First-principles data

Ta2Ge3 in I4/mmm, no. 139 by PET-OMat-S (machine-learned potential) → lowest optical phonon at the zone centre (negative if imaginary) 79.95 cm⁻¹
ZnHgMg2Te4 in Pmm2, no. 25, +1.6% equibiaxial strain in (100), other strain components zero by r²SCAN+D3(BJ) → lowest optical phonon at the zone centre (negative if imaginary) 27.21 cm⁻¹, mean electronic relative permittivity 7.082, long-wavelength refractive index (mean over directions) 2.661
WSiC2 in P63mc, no. 186 by DFT-PBEsol → lowest optical phonon at the zone centre (negative if imaginary) 57.49 cm⁻¹
MgPd2Ga in Cmcm by PET-OMat-S (machine-learned potential) → lowest optical phonon at the zone centre (negative if imaginary) 53.58 cm⁻¹